Simulation summary

r2SCAN+rVV10 predicts that the reaction O-H* + TiCp(OMe)3 → O-Ti(C5H5)(OMe)2* + MeOH (first ligand exchange) on SiO2(101) (α-cristobalite, 4.9 single silanols/nm²) (in-plane supercell area of 1.63 nm²) has a calculated energy gap of the unreacted thin slab including surface states of 6.71 eV and a calculated band gap Eg of the thin slab with surface states at the transition-state geometry of 3.69 eV.
HSE06 hybrid DFT gives Si on Y's site in cubic Y2O3 (Ia-3) (charge 0, spin 1/2, on the Y site with 6 O at a mean 2.28 Å, about C1 symmetry, nucleus: O with 4 Y at 2.21 to 2.30 Å, 4.17 Å from the atom with the most spin) (remark: this charge is never the stable one) a ¹⁷O isotropic hyperfine coupling constant of -13.8 MHz, a uniaxial hyperfine constant b of the oxygen-17 nucleus (A∥ = a + 2b) of -2.48 MHz, a local spin population from Voronoi analysis of 0.058 electrons, an atomic s spin population ρs (PAW sphere) of 0.002 electrons and an atomic p spin population ρp (PAW sphere) of 0.009 electrons.
r2SCAN on HSE06 geometries gives a hafnium–hydrogen defect pair (Hf_Al–H_i) in wurtzite aluminum nitride (charge +1, spin 1/2, about Cs symmetry, nucleus: N with 4 Al at 1.89 to 1.90 Å, 2.29 Å from the atom with the most spin) (remark: this charge is never the stable one; in a test radical the isotropic part was over 25% off the all-electron value) a ¹⁴N isotropic hyperfine coupling constant of 9.79 MHz and a ¹⁴N dipolar HFCC A_dip (A∥ = A_iso + 2A_dip) of 3.79 MHz.
a mean-field microkinetic model on r2SCAN+rVV10//rev-vdW-DF2 (worse than guessing on published processes) gives thermal ALD of CoSi2 on Si-terminated CoSi2(111) from CoH(PF3)4, then SiH4, then H2 (doses: 10 Pa for 2 s then 100 Pa for 10 s then 100 Pa for 10 s, with 5 s purges) (remark: this model missed its lab check; growth from the precursor alone may be false; no growth of CoSi2, with solid SiP favoured; that may be false, as this functional puts deposition too far uphill; not yet steady) a net Co gain per ALD cycle at a substrate temperature of 400 °C of 0.00 atoms/nm² and a net Si gain per ALD cycle at a substrate temperature of 400 °C of 0.0070 atoms/nm².
r2SCAN on r2SCAN+rVV10 geometries gives the reaction Zr-O + H2S → Zr-SH + H-O of one molecule with one Zr-O bond in amorphous ZrO2 (at one 1.96 Å bond picked for a low product, with the attacked Zr bonded to 6 O, and the leaving O to 2 Zr at an angle of 146° to the bond) (remark: the same calculation in r2SCAN+rVV10 missed its lab check on reaction energies; a learned potential made the glass; other bonds change too; the search is unsure in glasses with a metal) an energy of the product minus that of the free molecule plus the empty glass of 0.73 eV.
r2SCAN meta-GGA gives a niobium atom occupying a lanthanum lattice site (Nb_La) in rhombohedral perovskite lanthanum aluminate (remark: the spin is unsure) a no. of unpaired e⁻ (charge +2) of 0.0, a no. of unpaired e⁻ (charge +1) of 1, a no. of unpaired e⁻ (charge 0) of 2, a no. of unpaired e⁻ (charge -1) of 1, an on-site magnetic moment of Nb in the +1 charge state, integrated over the PAW sphere of 0.75 μB and an on-site magnetic moment of Nb in the 0 charge state, integrated over the PAW sphere of 1.47 μB.
r2SCAN with half a core hole predicts that an O atom (neighbours Ga at 1.81 Å (which has 4 O), Ga at 1.83 Å (4 O), Zn at 2.08 Å (5 O); 2.68 Å from the defect) at an O vacancy (charge 0; the missing O was bonded to 3 Ga; nearest metals Ga at 1.6 Å, Ga at 1.7 Å, Ga at 2.3 Å, Ga at 3.2 Å and Ga at 3.3 Å) in amorphous Ga-Zn oxide (Ga:Zn = 5:1) (1 eV broadening, energy scale calibrated to ZnO's measured peak) (remark: such values missed their lab check; a learned potential made the glass; includes a lasting rearrangement of the glass) has a location of the 5th of 5 maxima in the O K-edge absorption cross-section of 546.7 eV.
HSE06 ΔSCF on r2SCAN+rVV10 geometries predicts that a Si atom (in a molecule with no bond to the surface; bonded to H and 3 N) of intact adsorbed SiH(NMe2)3 on surface-hydroxylated (0001) α-Al2O3 (areal density of bridging OH = 15.3 nm⁻²) (surface coverage 0.73 nm⁻²) (remark: not checked against measurements) has a Si 2p3/2 core-electron binding-energy shift relative to Si with H and 3 N neighbours in gas-phase SiH(NMe2)3 of -0.83 eV.
LAK on r2SCAN geometries predicts that an O atom (bonded to 3 In and 1 Zn; 2.78 Å from the defect) at an O vacancy with one H 3.4 Å away (charge -1; as H on metal; the missing O was bonded to 3 In and 1 Ga; the metals nearest to the vacant site are Ga at 1.5 Å, Zn at 1.9 Å, Ga at 2.2 Å, Zn at 3.2 Å and Ga at 3.3 Å) in InGaZnO4 (amorphous) (remark: such values missed their lab check; a learned potential made the glass; metals trap two of the electrons, and in HSE06 such forms are almost never as stable as charge +1) has a ¹⁷O quadrupolar coupling constant C_Q of 1.26 MHz.
r2SCAN+rVV10 on r2SCAN geometries predicts that the recoil ejection of Br from the surface of aminated monoclinic HfO2(001), with 3.8 bridging NH2 and 3.8 bridging OH per nm², then modified (NH2 replaced by Br: 2.8 per nm²) (kick along the outward normal to the Br atom, which has 2 Br-Hf bonds to the surface and lies 0.15 Å below the highest atom, 1.06 nm² cell at 0 K) (remark: not checked against measurements) has a frozen-geometry removal energy E_rem of neutral Br of 5.08 eV.
G0W0@ωB97X-D3(BJ)//ωB97X-D3(BJ) predicts that gaseous GeClBr2 (name: dibromochlorogermyl radical) (remark: not checked against measurements) has a vertical ionization energy from occupied level 7 (counted from the HOMO, degenerate levels as one) of 12.2 eV, a vertical ionization energy from occupied level 8 (counted from the HOMO, degenerate levels as one) of 12.7 eV, a vertical ionization energy from occupied level 9 (counted from the HOMO, degenerate levels as one) of 13.0 eV, a vertical ionization energy from occupied level 10 (counted from the HOMO, degenerate levels as one) of 13.4 eV, a vertical ionization energy from occupied level 11 (counted from the HOMO, degenerate levels as one) of 13.6 eV and a vertical ionization energy from occupied level 12 (counted from the HOMO, degenerate levels as one) of 13.7 eV.
r2SCAN meta-GGA gives an In atom (bonded to 6 O; to 5 O without the defect; 2.68 Å from the defect) at interstitial H (charge -1; as a hydroxyl; nearest metals In at 2.7 Å, In at 2.8 Å, In at 2.8 Å, In at 3.0 Å and In at 3.0 Å) in amorphous mixed oxide of indium, gallium and zinc in the atomic proportions 10:1:1 (remark: not checked against measurements; a learned potential made the glass; metals trap two of the electrons, and in HSE06 such forms are almost never as stable as charge +1; includes a lasting rearrangement of the glass; without the cell's charged background, about 0.2 eV higher per unit of positive charge; with the core hole its sign may differ) an In 1s binding energy shift in the initial-state approximation, relative to the In mean in the pristine film of -0.32 eV and an initial-state ΔBE(In 1s) vs. the same atom without the defect of -0.30 eV.
r2SCAN+rVV10 predicts that layered hexagonal Al0.67Sc0.33N with its layers held flat and As on 2.08% of the anion sites (no applied stress, one SQS realization with cell contents Al32Sc16N47As) has an ECN(As) of 5.0 and a mean bond distance of As to its bonded neighbours of 2.319 Å.
RPBE-D3//r2SCAN+rVV10 gives O3 adsorbed on 4H-SiC(000-1), with one H on each top C atom (coverage 1.02 per nm², intact) (remark: not checked against measurements; the gap nearly closes, so it's sensitive to the cell and method) an adsorption energy (negative if bound) of -0.57 eV.
rev-vdW-DF2 on r2SCAN+rVV10 geometries gives one Mg atom on a free-standing 1H-MoTe2 sheet with an isolated Mo vacancy (remark: the same calculation in r2SCAN+rVV10 missed its lab check) a binding energy at the most stable site, relative to the free atom (positive = bound) of 2.98 eV, an ETS (through-sheet penetration, free atom = 0) of -2.98 eV, a lowest-energy-site energy with respect to an adatom on the pristine monolayer of -2.70 eV and an ETS for penetration vs. adatom on the pristine sheet of -2.70 eV.
r2SCAN meta-GGA predicts that Al_Cd at the Te core of the 30° Shockley partial dislocation in cadmium telluride (F-43m, cubic) (1/6⟨112⟩ Burgers vector, ⟨110⟩ line direction, (111) glide plane, lowest-energy core among those tried, defects 18.5 Å apart along the line) has a dNN(Al) at the dislocation core, q = +1 of 2.59 Å, a Löwdin charge on Al at the dislocation core in charge state +1 of 0.23 e, a distance r from the core center, most stable site, charge state +1 of 3.7 Å and an excess Voronoi cell volume in the defect-free core at its preferred segregation site (charge state +1) of -1.9 %.